Simulation summary

dimerized Si(100)-(2×1) slab with one Si–OH and one Si–H bond per dimer (all Si–OH on the same side of the row), band of the O-H stretch of OH bonded to Si (2 modes per cell) at the reacting site before the step O-H* + MoO2Cl2 → O-MoO2Cl* + HCl, 1.2 nm² surface cell by PBEsol (remark: not checked against measurements) -> infrared band strength per cell for out-of-plane polarisation 35 km/mol